DFT results

We ran r2SCAN meta-GGA on SrNbO2N (space group #46) and found that its volume per atom is 13.2 Å³/atom.